orthorhombic HfWTi2O8 (#65), (100)-oriented surface, d_slab = 9.9 Å by SevenNet-l3i5 (machine-learned potential) -> surface energy per unit area 0.79 J m-2
tetragonal ZrIr2 (#141), (001)-oriented surface, d_slab = 6.2 Å by PET-OMat-S (machine-learned potential) -> surface energy per unit area 2.19 J m-2